Within PBEsol on r2SCAN geometries, an Mg atom dissolved interstitially in amorphous Ni60Nb40 (relaxed from the largest voids, site-averaged) (remark: not checked against measurements; a learned potential made the glass; other atoms move most in some hops) is found to have an E_sol at the saddle point of the easiest hop, referenced to bulk Mg of 2.78 eV.